Calculated properties

With DFT-PBEsol, we obtain for MgH2WO5 (space group No. 2) a formation energy from the elements of -2.01 eV per atom.
Calculations on a neutral Zn vacancy (site 3 of 3) in CdZn5O6 (space group R3) (24-atom cell, from the pure elements) with DFT-PBEsol yield a ΔE_f of 5.49 eV.
Calculations on ordered Sc0.5In0.5N (space group No. 156) with DFT-r2SCAN yield a formation energy from the elements of -1.00 eV per atom.
Calculations on a V_Nb^{0} center in ilmenite-type LN (40-atom supercell, referenced to the pure elements) with DFT-PBEsol yield a ΔE_f of 16.61 eV.
Calculations on a sheet of MoReS4 (space group C2/m) (2 layers) with PBE+D3(BJ) yield a mean distance to the closest neighbouring atom of 2.386 angstrom, a vertical height h between the lowest and highest atoms of 9.313 angstrom and an average spacing between neighboring layers of 6.026 angstrom.
Calculations on Zn4SnSiO8 (space group No. 216) with vdW-DF-cx (remark: doubtful) yield a reciprocal of the direction-averaged inverse hole effective mass of 2.362 m₀.
In experiments on GaP (zincblende, F-43m), the formation enthalpy is -102.5 kJ/mol (300 K). Calculations on wurtzite gallium(III) phosphide (space group No. 186) with DFT-r2SCAN (remark: doubtful: it includes the strain energy of another functional's geometry) yield a formation energy from the elements of -0.51 eV per atom.
With DFT (LDA), we obtain for Mg2Zn (001) (space group No. 15) (film thickness 7.5 Å) (remark: doubtful: it includes the strain energy of another functional's geometry) a surface energy per unit area of 0.69 J/m^2.
Calculations on a V_C^{0} center (2-fold site) in rhombohedral boron carbide (30 atoms/cell) with DFT-PBEsol yield a mean radial displacement of the defect's first coordination shell (positive outward) of 0.249 angstrom and a greatest distance moved by any host atom of 0.249 angstrom.
With DFT-PBE, we obtain for CoCu2 (001) (space group No. 139) (film thickness 16.5 Å) a vacuum work function of 4.48 eV.
Calculations on KNaTe (space group No. 62) with DFT-r2SCAN yield a calculated E_g of 2.66 eV.
Calculations on a V_O^{0} center (site 5 of 6) in MgZn2O3 (space group No. 156) (36 atoms/cell) with DFT-PBEsol yield a mean radial displacement of the defect's first coordination shell (positive outward) of -0.216 angstrom and a greatest distance moved by any host atom of 0.316 angstrom.
Calculations on Sb3GaS4Te2 (space group Cm) with DFT (LDA) yield a calculated E_g of 0.48 eV.
With PBE+D3, we obtain for In2GaPAs2 (010) (space group No. 44) (film thickness 8.3 Å) an ionization potential (IP) of 4.78 eV.
With PW91, we obtain for Na6GeSe (space group No. 187) a near-Fermi-level density of states (DOS, window half-width ≈ 0.4 eV) of 0.280 states/eV per atom.
With DFT-PBE, we obtain for Sc2TaNbN4 (space group No. 187) an atomic volume of 10.9 Å3/atom.